Simulation summary

Crystal, Symmetry, Method, Volume per atom [Å^3/atom]
GaSb, Fm-3m, HSE06, 23.6